Calculated properties

fluorite calcium fluoride, Br on the F site
functional: G0W0 from r²SCAN + r²SCAN relaxation energies
remark: a charge may not be stable; the host's gap may be too narrow; not converged with the cell's size; not checked against measurements
(+/0) donor level above the valence band: 3.08 eV

homogeneous gas reaction in which MoOCl3 and Zn(C2H5)2 swap ligands to yield MoO(C2H5)Cl2 and Zn(C2H5)Cl
functional: ωB97M-V//ωB97X-D3(BJ)
remark: not checked against measurements; a lower saddle may exist
enthalpy of activation at 298 K (doublet pathway, from separated reactants): -18.3 kJ/mol

ZnSe (F-43m) with Br on 6.25% of the Se sites (1.4×10²¹ cm⁻³), periodic array of neutral dopants, at the undoped r2SCAN lattice, no spin-orbit coupling
functional: HSE06 on r²SCAN geometries
remark: not checked against measurements; the sampled k-points may miss some valleys
Fermi level relative to the conduction band minimum: 1.461 eV

F_i in a-In-Ga-Zn-O (In:Ga:Zn = 2:3:1)
functional: r²SCAN
remark: a learned potential made the glass; not checked against measurements; a lower hop is often missed; one hop doesn't show how mobile it is
SD of the lowest hop barrier over sites, F hopping at charge -1: 0.39 eV

polar orthorhombic (Pca21) HfO2 with N on 3.12% of the anion sites and compensating vacancies on 1.56% of the O sites, (111) film at 0% biaxial strain, Hf32O61N2 cell, uniform polarization reversal with oxygen crossing the cation planes, through Pbcm
functional: LDA
remark: not checked against measurements
ΔE_sw (switching barrier): 181.6 meV per formula unit
E_reversed − E_initial (dopants fixed in place): 20.8 meV per formula unit
P_s along c (ΔP/2): 67.1 μC cm⁻²

clean (100) surface of TiN, C atom (bonded to H and 2 C; one of 5 alike) of intact adsorbed aniline, θ = 0.86 nm⁻²
functional: PBEsol ΔSCF on r²SCAN+rVV10 geometries
remark: not checked against measurements
core-level C 1s binding-energy shift (relative to C bonded to H and 2 C in gaseous aniline, a mean over 5 such atoms, after adding the adsorbate-free surface's work function): -1.91 eV

single Cu adatom at a close-packed step of V(110)
functional: r²SCAN+rVV10
remark: this method missed its lab check on barriers
E_a for hopping along the step foot: 0.242 eV

amorphous InGaO_x (In/Ga = 3/1), O atom (neighbours Ga at 1.79 Å (which has 4 O), In at 2.09 Å (6 O), In at 2.17 Å (5 O); 2.4 Å from the defect) at interstitial H (charge -1; as H on metal; nearest metals In at 1.7 Å, In at 2.1 Å, In at 2.9 Å, Ga at 3.0 Å and In at 3.6 Å)
functional: LAK on r²SCAN geometries
remark: such values missed their lab check; a learned potential made the glass; usually not the lowest form at this charge; includes a lasting rearrangement of the glass
¹⁷O quadrupole coupling constant (C_Q): 4.74 MHz
η (EFG): 0.66

scandium substituting for aluminum at the coincidence interface of Al3Sc(111) with N-terminated wurtzite-type AlN(000-1), one antisite atom per 1.16 nm², 4:13 coincidence of surface cells, 13.9° rotation, AlN strained by 3.2% and 3.2%
functional: r²SCAN
remark: not checked against measurements; an idealized interface, with no sites tried inside the AlN; the conductor would break within itself first; the fracture surfaces are metastable
E_seg,FS (antisite, bulk Al3Sc substitutional site to Al3Sc fracture surface, negative if bound): -1.23 eV

interstitial P in amorphous Ti47N33O20, optimized from starting points in the largest free-volume pockets, avg. over sites
functional: r²SCAN
remark: a learned potential made the glass
Bader charge of P at its equilibrium site: -1.38 e
QTAIM atomic volume of P at the equilibrium position: 22.2 Å³
magnetic moment of P at its equilibrium site: 0 μB
minimum interatomic distance to P at its resting site: 2.37 Å

ZrSi2 (Cmcm), Cl migration by the interstitial mechanism, at rest Cl takes a site of Si and pushes that atom out, in the fastest direction, along [100]
functional: r²SCAN + harmonic transition-state theory
remark: not checked against measurements; one saddle of the network is mostly a move of host atoms, with an assumed prefactor; most of the impurity would be trapped at vacancies, so a measured diffusivity would be lower; reaching this path from the most stable site may cost more
log₁₀ D (D in m²/s) at 100 °C: -22.4
log₁₀ D (D in m²/s) at 400 °C: -15.6
log₁₀ D (D in m²/s) at 800 °C: -12.4
Arrhenius activation energy E_a of diffusion at 400 °C: 1.14 eV
common logarithm of the diffusion frequency factor D₀ in m²/s at 400 °C: -7.1

reactant complex of the gas-phase protolysis SiH(N(CH3)2)3 + HCl → SiCl(N(CH3)2)3 + H2, singlet spin state
functional: PW6B95-D3(BJ)//ωB97X-D3(BJ)
remark: not checked against measurements
H(298 K) − ΣH(free reactants, 298 K): -34.6 kJ/mol

Ni(EtCp)2 adsorbed on Ni/Si-terminated NiSi(010) (axes b < a < c)
functional: RPBE//rev-vdW-DF2
remark: the same calculation in rev-vdW-DF2 missed its lab check; may include a sideways shift of the top layer, which this method favours
surface binding energy of the adsorbate, E_b (negative if bound): -0.72 eV
formation energy referenced to solid Ni and gas-phase CH4 and H2: 16.28 eV

w-aluminum nitride, Zn on the Al site, charge +1, spin 1, about Cs symmetry, nucleus: Al with 4 N at 1.88 to 1.89 Å, 3.74 Å from the atom with the most spin, mean of 2 alike
functional: PBEsol on HSE06 geometries
e²qQ/h of ²⁷Al: -1.80 MHz
net spin within the atom's Voronoi cell: 0.006 electrons

GaN(0001), with OH on three in four of the top Ga atoms and H2O on the rest, after adsorbing 1.9 HCl per nm², reaction HCl(g) → HCl(surface, split or whole), 1.05 nm² cell
functional: r²SCAN+rVV10
remark: not checked against measurements; a rebuilt layer, which a real surface needn't reach; the polar slab has an unscreened field; the starting surface has a lower form
avg. reaction energy, zero to current coverage: -1.87 eV
average ΔE of reaction over the coverage range from 1.0 per nm² to the present coverage: -2.09 eV

rutile TiO2 (P42/mnm), Hg on Ti's site, net spin 0 μB at charge +2 and 1 μB at charge +1
functional: DD-r²SCAN
remark: one charge is never the lowest (negative U); depends on the cell's size; the host also self-traps holes; from an extrapolated curve; such barriers missed their lab check, and real ones can be far lower
height of the crossing point above the initial-state minimum in the configuration coordinate diagram, hole capture at q = +1: 0.00 eV